| compound | functional | remark | result | observed |
|---|---|---|---|---|
| BaO2(001) (I4/mmm)/MgGeAs2(001) (I-42d) heterointerface | r2SCAN+rVV10 with HSE06 band edges | - | VBO (BaO2 − MgGeAs2) -0.822 eV; CBO (BaO2 − MgGeAs2) 1.52 eV | - |
| P-4m2 AlInP2(001) [zincblende (100)] on Pm-3m KMgF3(100) | r2SCAN+rVV10 with HSE06 band edges | - | VBO (AlInP2 − KMgF3) 4.22 eV; CBO (AlInP2 − KMgF3) -3.40 eV | - |
| CdTe(100) (F-43m)/CaO2(001) (I4/mmm) heterointerface | r2SCAN+rVV10 with HSE06 band edges | - | VBO (CdTe − CaO2) 1.71 eV; CBO (CdTe − CaO2) -2.11 eV | - |
| ZnS(110) (F-43m)/BaZnOS(110) (Cmcm) heterointerface, lattice match 2 | r2SCAN+rVV10 with HSE06 band edges | - | VBO (ZnS − BaZnOS) -0.281 eV; CBO (ZnS − BaZnOS) -0.255 eV | - |
| I-42d CuGaS2(110) on Cc Cu2SiS3(010) | r2SCAN+rVV10 with HSE06 band edges | - | VBO (CuGaS2 − Cu2SiS3) -0.394 eV; CBO (CuGaS2 − Cu2SiS3) -0.717 eV | - |
| ZrO2(110) (Fm-3m)/Si(100) (Fd-3m) heterointerface | r2SCAN+rVV10 with HSE06 band edges | - | VBO (ZrO2 − Si) -3.96 eV; CBO (ZrO2 − Si) -0.0765 eV | the interface of Si with ZrO2: valence band offset 3.1 eV (Si's edge is the higher, photoemission), conduction band offset 1.76 eV (ZrO2's edge is the higher, film, XPS) |
| Ag2BaSnS4(001) (I222)/ThNiSn(110) (F-43m) heterointerface | r2SCAN+rVV10 with HSE06 band edges | - | VBO (Ag2BaSnS4 − ThNiSn) -0.321 eV; CBO (Ag2BaSnS4 − ThNiSn) 0.767 eV | - |
| YVO4(100) (I41/amd)/AgAlTe2(101) (I-42d) heterointerface | r2SCAN+rVV10 with HSE06 band edges | - | VBO (YVO4 − AgAlTe2) -3.64 eV; CBO (YVO4 − AgAlTe2) -1.14 eV | - |
| InPO4(010) (Cmcm)/GeO2(101) (P42/mnm) heterointerface | r2SCAN+rVV10 with HSE06 band edges | - | VBO (InPO4 − GeO2) -1.71 eV; CBO (InPO4 − GeO2) -0.936 eV | - |
| F-43m CdTe(100) on Pnma Ca2Ge(100) | r2SCAN+rVV10 with HSE06 band edges | - | VBO (CdTe − Ca2Ge) -0.961 eV; CBO (CdTe − Ca2Ge) -0.365 eV | - |
| P42/mnm SnO2(110) on I41/amd LuVO4(100) | r2SCAN+rVV10 with HSE06 band edges | - | VBO (SnO2 − LuVO4) 0.311 eV; CBO (SnO2 − LuVO4) -1.26 eV | - |
| PbTiO3(210) (P4mm)/KLaS2(10-14) (R-3m) heterointerface | r2SCAN+rVV10 with HSE06 band edges | - | VBO (PbTiO3 − KLaS2) -0.239 eV; CBO (PbTiO3 − KLaS2) -0.827 eV | - |
| I41/amd TiO2(101) on Fdd2 Ag2O3(010) | r2SCAN+rVV10 with HSE06 band edges | - | VBO (TiO2 − Ag2O3) -0.210 eV; CBO (TiO2 − Ag2O3) 1.68 eV | - |
| CaF2(110) (Fm-3m)/NaMgF3(010) (Pnma) heterointerface, lattice match 2 | r2SCAN+rVV10 with HSE06 band edges | - | VBO (CaF2 − NaMgF3) -0.0660 eV; CBO (CaF2 − NaMgF3) -0.183 eV | - |
| CsAuCl3(100) (I4/mmm)/LiCl(100) (Fm-3m) heterointerface | r2SCAN+rVV10 with HSE06 band edges | - | VBO (CsAuCl3 − LiCl) 1.39 eV; CBO (CsAuCl3 − LiCl) -5.67 eV | - |
| Bi2GeTe4(0001) (R-3m)/BaF2(111) (Fm-3m) heterointerface | r2SCAN+rVV10 with HSE06 band edges | - | VBO (Bi2GeTe4 − BaF2) 3.83 eV; CBO (Bi2GeTe4 − BaF2) -4.66 eV | - |
| ThNiSn(100) (F-43m)/CdS(10-10) (P63mc) heterointerface, lattice match 2 | r2SCAN+rVV10 with HSE06 band edges | - | VBO (ThNiSn − CdS) 1.76 eV; CBO (ThNiSn − CdS) -0.196 eV | - |
| RbNdO2(10-14) (R-3m)/Al2O3(11-23) (R-3c) heterointerface | r2SCAN+rVV10 with HSE06 band edges | 4f levels left out | VBO (RbNdO2 − Al2O3) 0.491 eV; CBO (RbNdO2 − Al2O3) -2.92 eV | - |
| NiBr2(0001) (R-3m)/Cu2MgSiS4(010) (Pmn21) heterointerface | r2SCAN+rVV10 with HSE06 band edges | - | VBO (NiBr2 − Cu2MgSiS4) -1.26 eV; CBO (NiBr2 − Cu2MgSiS4) -1.09 eV | - |
| CaTiO3(010) (Pnma)/K2HgO2(001) (I4/mmm) heterointerface | r2SCAN+rVV10 with HSE06 band edges | - | VBO (CaTiO3 − K2HgO2) 0.503 eV; CBO (CaTiO3 − K2HgO2) 1.14 eV | - |
| ZnSe(100) (F-43m)/Ag2ZnSnS4(001) (I-42m) heterointerface | r2SCAN+rVV10 with HSE06 band edges | - | VBO (ZnSe − Ag2ZnSnS4) 0.929 eV; CBO (ZnSe − Ag2ZnSnS4) 1.95 eV | - |
| TiO2(100) (P42/mnm)/RuSi(100) (P213) heterointerface | r2SCAN+rVV10 with HSE06 band edges | - | VBO (TiO2 − RuSi) -2.64 eV; CBO (TiO2 − RuSi) 0.0351 eV | - |
| ZnSe(100) (F-43m)/GaAs(100) (F-43m) heterointerface, lattice match 2 | r2SCAN+rVV10 with HSE06 band edges | - | VBO (ZnSe − GaAs) -0.611 eV; CBO (ZnSe − GaAs) 0.425 eV | the interface of GaAs with ZnSe: valence band offset 0.96 eV (in size), conduction band offset 0.113 eV (in size, internal photoemission) |
| I4/mmm K2MgH4(001) on Pm-3m BaSnO3(110), fit 4 | r2SCAN+rVV10 with HSE06 band edges | - | VBO (K2MgH4 − BaSnO3) 2.51 eV; CBO (K2MgH4 − BaSnO3) 4.53 eV | - |
| InN(11-20) (P63mc)/AlAs(110) (F-43m) heterointerface | r2SCAN+rVV10 with HSE06 band edges | - | VBO (InN − AlAs) -0.902 eV; CBO (InN − AlAs) -2.20 eV | - |
| R-3m GeSb2Te4(0001) on F-43m AlP(110) | r2SCAN+rVV10 with HSE06 band edges | - | VBO (GeSb2Te4 − AlP) 0.973 eV; CBO (GeSb2Te4 − AlP) -1.06 eV | - |
| Ar(110) (Fm-3m)/ScF3(110) (Pm-3m) heterointerface, lattice match 2 | r2SCAN+rVV10 with HSE06 band edges | - | VBO (Ar − ScF3) 2.08 eV; CBO (Ar − ScF3) 3.70 eV | - |
| KYS2(10-14) (R-3m)/VFeSb(110) (F-43m) heterointerface | r2SCAN+rVV10 with HSE06 band edges | - | VBO (KYS2 − VFeSb) -1.75 eV; CBO (KYS2 − VFeSb) 0.0565 eV | - |
| YF3(101) (Pnma)/KHoS2(0001) (R-3m) heterointerface | r2SCAN+rVV10 with HSE06 band edges | 4f levels left out | VBO (YF3 − KHoS2) -4.90 eV; CBO (YF3 − KHoS2) 2.23 eV | - |
| Ba2TiO4(10-1) (P21/c)/PbS(110) (Fm-3m) heterointerface | r2SCAN+rVV10 with HSE06 band edges | - | VBO (Ba2TiO4 − PbS) -2.37 eV; CBO (Ba2TiO4 − PbS) 2.96 eV | - |
| YFeO3(110) (Pnma)/Al2O3(01-12) (R-3c) heterointerface | r2SCAN+rVV10 with HSE06 band edges | - | VBO (YFeO3 − Al2O3) 0.586 eV; CBO (YFeO3 − Al2O3) -3.98 eV | - |
| LiCl(100) (Fm-3m)/BN(100) (F-43m) heterointerface | r2SCAN+rVV10 with HSE06 band edges | - | VBO (LiCl − BN) -2.28 eV; CBO (LiCl − BN) -0.177 eV | - |